We ran hybrid DFT (HSE06) on the (011) monoclinic Sn2P2S6 surface (space group P21/c) (SnS termination above 2 S, from the bulk band edges) and found that its ionization energy is 6.24 eV.